[rev-vdW-DF2 with HSE06 band edges] cubic Ga3AlP4 (No. 215), silicon-for-aluminum substitution, ordered alloy, elemental reference states for all atomic chemical potentials (remark: not checked against measurements): formation energy (E_F = E_g/2) = 1.18 eV, energetically most favorable charge state, Fermi level halfway between VBM and CBM = 1 e
[r²SCAN + T-matrix and Boltzmann transport] zinc blende InP, carbon interstitial defect, charge state +2, free-carrier scattering neglected, defect concentration 1 × 10²⁰ cm⁻³ (remark: this method missed its lab check on dopants that give free carriers; the defect's scattering is probably a little low): decrease in the lattice contribution to the thermal conductivity at 300 K = 77 %, 300 K thermal resistivity rise due to defects = 53 m K/kW
[PBEsol on r²SCAN geometries] ZrSi2 (Cmcm), Ru migration by the vacancy mechanism, on Zr's site, paired with a vacancy of Zr, axes c < a < b (remark: not checked against measurements): solute–vacancy binding enthalpy at 0 K (positive when the pair is bound) = 0.10 eV
[GGA-PBEsol] fcc Cu Σ7(321)[-111] symmetric tilt GB with Mn solute, substitutional at Cu site, 4.18 solute atoms/nm² (remark: the solute changed the boundary's structure): Mn dopant magnetic moment = 3.79 Bohr magnetons
[DD-r²SCAN] baddeleyite-type HfO2, nitrogen interstitial defect adjacent to a titanium-for-hafnium substitution, net magnetization 0 μB (q = +1), 1 μB (q = 0), metastable geometry for q = +1 (remark: a lower electronic state was found; one charge is never the lowest (negative U); such barriers missed their lab check, and real ones can be far lower): classical electron-capture energy barrier from the crossing of the configuration-coordinate curves, initial charge +1 = 2.46 eV, ΔE_b for e⁻ capture (Marcus), initial charge state +1 = 1.98 eV
[HSE06 at r²SCAN's lattice] wurtzite AlN (P63mc), Hf on Al's site next to O on N's site, charge -2, C1 symmetry: shortest defect bond length d_O-Al from a single-k-point calculation in the 72-site supercell = 1.781 angstrom
[r²SCAN+rVV10//rev-vdW-DF2] surface reaction cyclo[C(CH3)(SiCl2)CHCHCHCH]* → cyclo[C(CH3)(SiCl)CHCHCHCH]* + Cl* over the Si-terminated (210) facet of HfSi (axes b < c < a) (remark: not checked against measurements): surface reaction energy ΔE, each adsorbate in its own cell = -0.52 eV
[r²SCAN] β-Si3N4, hydrogen interstitial defect adjacent to a silicon-on-nitrogen antisite defect, nitrogen site having 3 silicon neighbours, mean distance 1.74 Å, excess of spin-up over spin-down worth 1 μB at charge -1 and 0 μB at charge -2, charge -1 relaxed to a metastable form (remark: one charge is never the lowest (negative U); the pair isn't bound at some charges; such values missed their lab check): structural relaxation energy of the q = -1 state from the atomic positions of the q = -2 state = 1.01 eV, mean number of phonons emitted (Huang–Rhys factor) on relaxing in charge state -1 from the charge -2 geometry = 23, ħω_eff, charge state q = -1, along the -1/-2 configuration coordinate = 39 meV, structural relaxation energy of the q = -2 state from the atomic positions of the q = -1 state = 1.39 eV, mean number of phonons emitted (Huang–Rhys factor) on relaxing in charge state -2 from the charge -1 geometry = 26, ħω_eff, charge state q = -2, along the -1/-2 configuration coordinate = 48 meV
[rev-vdW-DF2//r²SCAN+rVV10] hydroxylated (101) face of α-cristobalite (SiO2) bearing 4.9 Q³ silanols per nm², etch step (*O)SiF3 + ClF3(g) → *OClF2 + SiF4(g) (ClF3 breaking the last Si-O back bond; once the site has reacted with 2 HF), periodic slab with a lateral area of 1.63 nm² (remark: r2SCAN+rVV10 missed its lab check on barriers; a higher saddle may lie on the way; a lower path may exist; the saddle covers only a later part of the step; the saddle covers only part of the step): transition-state energy relative to the adsorbed products = 0.67 eV
[r²SCAN] wurtzite Al0.67Sc0.33N doped with 16.7% Y on the cation sites, (0001) film, ε_xx = ε_yy = -1%, single SQS cell (Al24Sc16Y8N48), lowest unconstrained switching pathway found, 48 f.u. switched (remark: not checked against measurements): polarisation switching barrier = 49.6 meV per formula unit
[PBEsol on rescaled r²SCAN geometries] RhSi (Pnma), P migration by the interstitial mechanism, at rest P takes a site of Si and pushes that atom out (remark: not checked against measurements; the lowest interstitial has a host atom off its site, which may take a high barrier to reach; in the undisturbed crystal it would dissolve less, bind to vacancies more strongly and perhaps move faster; one hop wasn't confirmed by a DFT saddle, so a barrier may be higher; reaching this path from the most stable site may cost more): [010] migration barrier ΔE_mig without zero-point vibrational energy (ZPVE) = 0.84 eV, migration energy E_m along [010] including r2SCAN ZPE = 0.83 eV
[PBE0-D3(BJ)/SMD//B3LYP-D4 with 12 explicit outer waters] the aqueous equilibrium [Hf(C6H4O2)(OH)4]²⁻ + C6H6O2 ⇌ [Hf(C6H4O2)2(OH)2]²⁻ + 2 H2O, ligand, in any protonation state: catecholate (remark: not checked against measurements, and ωB97M-V/SMD's mean absolute error on binding constants is 2.5 log units): log K value for the reaction at 25 °C = 9.2
[HSE06 ΔSCF on r²SCAN+rVV10 geometries] Si(100)-(2×1), with one OH and one H on each dimer, and every OH on the same side of the row, O atom (in a molecule with no bond to the surface; bonded to C and Si; accepting 2 H bonds from O) of intact adsorbed SiMe3(OEt), coverage 0.85 per nm² (remark: its lab check passed, but had no case like this; the surface is metastable, as it has a lower form): O 1s BE (vs. E_vac of the adsorbate-free surface, one-point calibration to experiment) = 537.46 eV
[DFT-LDA] Zn-doped rock-salt CaO (2 Zn replacing Ca in 16 formula units), single quasi-random supercell, zero stress (remark: not checked against measurements): energy with respect to 0.875 rock-salt CaO + 0.125 wurtzite ZnO = 80.9 meV per formula unit
[r²SCAN+rVV10] Ca-substituted ZnS in the zinc blende structure, with a Ca cation site fraction of 16.7%, zero pressure, one Zn40Ca8S48 SQS: average Bader charge per Zn atom = 0.96 e, average Bader charge per Ca atom = 1.51 e, average Bader charge per S atom = -1.05 e
[RPBE on r²SCAN+rVV10 geometries] WZ ZnO(0001) between (0001)-oriented titanium plates with no voltage across them, 8 cation planes, hcp Ti clamped to the film's in-plane lattice parameter, single-domain film (remark: the same calculation in HSE06 missed its lab check; an electrode reconstructed; an interface reacted; carriers spilled into the film in r2SCAN+rVV10, so barriers and fields reflect a pinned band edge, not the interface): electron Schottky barrier height with polarization pointing away from the interface = -0.89 eV, n-type SBH (polarization into the interface) = -0.31 eV, hole Schottky barrier height with polarization pointing away from the interface = 1.80 eV, Schottky barrier for holes Φ_Bp (P toward the contact) = 1.22 eV